First-principles data

With r2SCAN+rVV10, we obtain for Sc₅Sb₄Te in #71 an elongation of the Wulff shape of 1.01, a flatness of the minimum-surface-energy crystal shape of 1.003, a weighted surface energy of the Wulff shape of 0.70 J/m^2, a formation energy of a 5 nm nanoparticle of -1.033 eV atom⁻¹ and a Wadell sphericity of the Wulff polyhedron of 0.82.
Calculations on BaLa2Fe2O7 in I4/mmm with r²SCAN yield an elongation of the Wulff shape of 1, a flatness of the minimum-surface-energy crystal shape of 1.04, an area fraction of the dominant facet family in the Wulff shape of 24 %, a weighted surface energy of the Wulff shape of 1.103 J/m^2, a formation energy of a 5 nm nanoparticle of -2.716 eV atom⁻¹ and a Wadell sphericity of the Wulff polyhedron of 0.94.
With r²SCAN, we obtain for Bi₃Ba₇O₂ in #139 an elongation of the Wulff shape of 1, a flatness of the minimum-surface-energy crystal shape of 1.17, an area fraction of the dominant facet family in the Wulff shape of 29 %, a weighted surface energy of the Wulff shape of 0.40 J/m^2, a formation energy of a 5 nm nanoparticle of -1.579 eV atom⁻¹ and a Wadell sphericity of the Wulff polyhedron of 0.92.
Calculations on Pd₆Te in #166 with r²SCAN yield an elongation of the Wulff shape of 1, a flatness of the minimum-surface-energy crystal shape of 1.099, a weighted surface energy of the Wulff shape of 1.16 J/m^2, a formation energy of a 5 nm nanoparticle of 0.010 eV atom⁻¹ and a Wadell sphericity of the Wulff polyhedron of 0.95.
With r²SCAN, we obtain for Pd₂LaGe in #62 an elongation of the Wulff shape of 1.04, a flatness of the minimum-surface-energy crystal shape of 1.11, an area fraction of the dominant facet family in the Wulff shape of 24 %, a weighted surface energy of the Wulff shape of 1.084 J/m^2, a formation energy of a 5 nm nanoparticle of -0.744 eV atom⁻¹ and a Wadell sphericity of the Wulff polyhedron of 0.95.
With r²SCAN, we obtain for Co₄Mn₃Si in #139 an elongation of the Wulff shape of 1, a flatness of the minimum-surface-energy crystal shape of 1.02, a weighted surface energy of the Wulff shape of 2.453 J/m^2, a formation energy of a 5 nm nanoparticle of -0.089 eV atom⁻¹ and a Wadell sphericity of the Wulff polyhedron of 0.97.
Calculations on Ta₂Te₃ in #12 with r2SCAN+rVV10 yield an elongation of the Wulff shape of 1.18, a flatness of the minimum-surface-energy crystal shape of 3.93, an area fraction of the dominant facet family in the Wulff shape of 65 %, a weighted surface energy of the Wulff shape of 0.40 J/m^2, a formation energy of a 5 nm nanoparticle of -0.298 eV atom⁻¹ and a Wadell sphericity of the Wulff polyhedron of 0.67.
Calculations on Zr₄C₃N in #166 with r²SCAN yield an elongation of the Wulff shape of 1, a flatness of the minimum-surface-energy crystal shape of 1, an area fraction of the dominant facet family in the Wulff shape of 99 %, a weighted surface energy of the Wulff shape of 1.657 J/m^2, a formation energy of a 5 nm nanoparticle of -1.080 eV atom⁻¹ and a Wadell sphericity of the Wulff polyhedron of 0.81.
Calculations on Sc3Bi2Te in C2/m with r²SCAN yield an elongation of the Wulff shape of 1, a flatness of the minimum-surface-energy crystal shape of 1, a weighted surface energy of the Wulff shape of 0.44 J/m^2, a formation energy of a 5 nm nanoparticle of -0.893 eV atom⁻¹ and a Wadell sphericity of the Wulff polyhedron of 0.81.
Calculations on Hf₇Sr₂O₁₆ in #148 with r2SCAN+rVV10 yield an elongation of the Wulff shape of 1.3, a flatness of the minimum-surface-energy crystal shape of 1, an area fraction of the dominant facet family in the Wulff shape of 85 %, a weighted surface energy of the Wulff shape of 1.26 J/m^2, a formation energy of a 5 nm nanoparticle of -3.658 eV atom⁻¹ and a Wadell sphericity of the Wulff polyhedron of 0.836.
With r²SCAN, we obtain for TaNiB2 in Pnma an elongation of the Wulff shape of 1.02, a flatness of the minimum-surface-energy crystal shape of 1.07, an area fraction of the dominant facet family in the Wulff shape of 29 %, a weighted surface energy of the Wulff shape of 3.027 J/m^2, a formation energy of a 5 nm nanoparticle of -0.446 eV atom⁻¹ and a Wadell sphericity of the Wulff polyhedron of 0.94.
Calculations on Ta6S in P-1 with r2SCAN+rVV10 yield an elongation of the Wulff shape of 1.07, a flatness of the minimum-surface-energy crystal shape of 1.092, an area fraction of the dominant facet family in the Wulff shape of 20 %, a weighted surface energy of the Wulff shape of 2.57 J/m^2, a formation energy of a 5 nm nanoparticle of 0.019 eV atom⁻¹ and a Wadell sphericity of the Wulff polyhedron of 0.95.
With r²SCAN, we obtain for Cs2CrCl4 in I4/mmm an elongation of the Wulff shape of 1, a flatness of the minimum-surface-energy crystal shape of 2.3, an area fraction of the dominant facet family in the Wulff shape of 45 %, a weighted surface energy of the Wulff shape of 0.13 J/m^2, a formation energy of a 5 nm nanoparticle of -1.917 eV atom⁻¹ and a {001} Wulff area fraction of 45.1 %.
With r²SCAN, we obtain for RhSmH₃ in #63 (remark: with most of the surface rearranged) an elongation of the Wulff shape of 1.04, a flatness of the minimum-surface-energy crystal shape of 1.389, an area fraction of the dominant facet family in the Wulff shape of 38 %, a weighted surface energy of the Wulff shape of 0.88 J/m^2, a formation energy of a 5 nm nanoparticle of -0.597 eV atom⁻¹ and a Wadell sphericity of the Wulff polyhedron of 0.87.
Calculations on Nb₄TaBa₂O₉ in #123 with r²SCAN yield an elongation of the Wulff shape of 1, a flatness of the minimum-surface-energy crystal shape of 1.17, an area fraction of the dominant facet family in the Wulff shape of 35 %, a weighted surface energy of the Wulff shape of 1.36 J/m^2, a formation energy of a 5 nm nanoparticle of -2.690 eV atom⁻¹ and a Wadell sphericity of the Wulff polyhedron of 0.89.
Calculations on K5CuO2S in P4/mmm with r2SCAN+rVV10 yield an elongation of the Wulff shape of 1.29, a flatness of the minimum-surface-energy crystal shape of 1, an area fraction of the dominant facet family in the Wulff shape of 59 %, a weighted surface energy of the Wulff shape of 0.39 J/m^2, a formation energy of a 5 nm nanoparticle of -1.149 eV atom⁻¹ and a Wadell sphericity of the Wulff polyhedron of 0.888.
With r2SCAN+rVV10, we obtain for CdHg₄TeS₄ in #119 an elongation of the Wulff shape of 1, a flatness of the minimum-surface-energy crystal shape of 1.29, an area fraction of the dominant facet family in the Wulff shape of 36 %, a weighted surface energy of the Wulff shape of 0.322 J/m^2, a formation energy of a 5 nm nanoparticle of -0.215 eV atom⁻¹ and a Wadell sphericity of the Wulff polyhedron of 0.88.
Calculations on Sr5Cu2O8 in I4/mmm with r2SCAN+U yield an elongation of the Wulff shape of 1, a flatness of the minimum-surface-energy crystal shape of 1.28, an area fraction of the dominant facet family in the Wulff shape of 54 %, a weighted surface energy of the Wulff shape of 0.98 J/m^2, a formation energy of a 5 nm nanoparticle of -2.188 eV atom⁻¹ and a Wadell sphericity of the Wulff polyhedron of 0.934.
Calculations on rocksalt ZrN with r²SCAN yield an elongation of the Wulff shape of 1, a flatness of the minimum-surface-energy crystal shape of 1, an area fraction of the dominant facet family in the Wulff shape of 93 %, a weighted surface energy of the Wulff shape of 1.624 J/m^2, a formation energy of a 5 nm nanoparticle of -1.759 eV atom⁻¹ and a Wadell sphericity of the Wulff polyhedron of 0.82.
Calculations on U₂Y₃O₁₀ in #12 with r2SCAN+rVV10 yield an elongation of the Wulff shape of 1.11, a flatness of the minimum-surface-energy crystal shape of 1.06, an area fraction of the dominant facet family in the Wulff shape of 56 %, a weighted surface energy of the Wulff shape of 1.077 J/m^2, a formation energy of a 5 nm nanoparticle of -3.694 eV atom⁻¹ and a Wadell sphericity of the Wulff polyhedron of 0.85.
Calculations on La₂BaO₂ in #139 with r²SCAN yield an elongation of the Wulff shape of 1, a flatness of the minimum-surface-energy crystal shape of 1.343, a weighted surface energy of the Wulff shape of 0.46 J/m^2, a formation energy of a 5 nm nanoparticle of -2.298 eV atom⁻¹ and a Wadell sphericity of the Wulff polyhedron of 0.90.
Calculations on Co₂FeB in #62 with r²SCAN yield an elongation of the Wulff shape of 1.01, a flatness of the minimum-surface-energy crystal shape of 1.04, an area fraction of the dominant facet family in the Wulff shape of 20 %, a weighted surface energy of the Wulff shape of 2.66 J/m^2, a formation energy of a 5 nm nanoparticle of 0.017 eV atom⁻¹ and a Wadell sphericity of the Wulff polyhedron of 0.97.
Calculations on SnFe₅ in #164 with r²SCAN yield an elongation of the Wulff shape of 1, a flatness of the minimum-surface-energy crystal shape of 1.07, an area fraction of the dominant facet family in the Wulff shape of 26 %, a weighted surface energy of the Wulff shape of 1.815 J/m^2, a formation energy of a 5 nm nanoparticle of 0.233 eV atom⁻¹ and a Wadell sphericity of the Wulff polyhedron of 0.97.
With r²SCAN, we obtain for SrGeP₂O₈ in #12 an elongation of the Wulff shape of 1.05, a flatness of the minimum-surface-energy crystal shape of 1.44, an area fraction of the dominant facet family in the Wulff shape of 61 %, a weighted surface energy of the Wulff shape of 0.75 J/m^2, a formation energy of a 5 nm nanoparticle of -2.466 eV atom⁻¹ and a Wadell sphericity of the Wulff polyhedron of 0.829.